transition-state theory on CCSD(T)//PBE0-D3(BJ) predicts that the gas-phase reaction ZrCl3(NHiPr) → ZrCl3(NH2) + propene (remark: not checked against measurements) has a log10 of the high-pressure rate constant in s⁻¹ (200 °C) of -18.1, a log10 of the high-pressure rate constant in s⁻¹ (300 °C) of -12.4 and a log10 of the high-pressure rate constant in s⁻¹ (400 °C) of -8.4.

transition-state theory on PBE0-D3(BJ) predicts that the gas-phase reaction TaCl4(NHiPr) → TaCl4(NH2) + propene (remark: not checked against measurements) has a log10 of the high-pressure rate constant in s⁻¹ (200 °C) of -12.5, a log10 of the high-pressure rate constant in s⁻¹ (300 °C) of -7.8 and a log10 of the high-pressure rate constant in s⁻¹ (400 °C) of -4.5.

transition-state theory on ωB97M-V//PBE0-D3(BJ) gives the gas-phase reaction ZnMe(NiPr2) → ZnMe(NHiPr) + propene (remark: not checked against measurements) a log10 of the high-pressure rate constant in s⁻¹ (200 °C) of -15.6, a log10 of the high-pressure rate constant in s⁻¹ (300 °C) of -10.6 and a log10 of the high-pressure rate constant in s⁻¹ (400 °C) of -7.0.

transition-state theory on CCSD(T)//PBE0-D3(BJ) gives the gas-phase reaction ZnMe(OMe) → ZnHMe + HCHO (remark: not checked against measurements) a log10 of the high-pressure rate constant in s⁻¹ (200 °C) of -4.8, a log10 of the high-pressure rate constant in s⁻¹ (300 °C) of -1.7 and a log10 of the high-pressure rate constant in s⁻¹ (400 °C) of 0.5.

transition-state theory on CCSD(T)//PBE0-D3(BJ) predicts that the gas-phase reaction AlH2(NEtMe) → AlH + HNEtMe (remark: not checked against measurements) has a log10 of the high-pressure rate constant in s⁻¹ (200 °C) of -17.3, a log10 of the high-pressure rate constant in s⁻¹ (300 °C) of -12.0 and a log10 of the high-pressure rate constant in s⁻¹ (400 °C) of -8.2.

transition-state theory on PBE0-D3(BJ) predicts that the gas-phase reaction SeHI → Se + HI (remark: not checked against measurements; the products need a change of spin) has a log10 of the high-pressure rate constant in s⁻¹ (200 °C) of -10.9, a log10 of the high-pressure rate constant in s⁻¹ (300 °C) of -6.7 and a log10 of the high-pressure rate constant in s⁻¹ (400 °C) of -3.7.

transition-state theory on r2SCAN-D4//PBE0-D3(BJ) gives the gas-phase reaction SnH3(OiPr) → SnH3(OH) + propene (remark: not checked against measurements) a log10 of the high-pressure rate constant in s⁻¹ (200 °C) of -11.9, a log10 of the high-pressure rate constant in s⁻¹ (300 °C) of -7.4 and a log10 of the high-pressure rate constant in s⁻¹ (400 °C) of -4.3.

transition-state theory on ωB97M(2)//PBE0-D3(BJ) gives the gas-phase reaction GaMe2(O2CH) → GaHMe2 + CO2 (remark: not checked against measurements) a log10 of the high-pressure rate constant in s⁻¹ (200 °C) of -3.7, a log10 of the high-pressure rate constant in s⁻¹ (300 °C) of -0.7 and a log10 of the high-pressure rate constant in s⁻¹ (400 °C) of 1.5.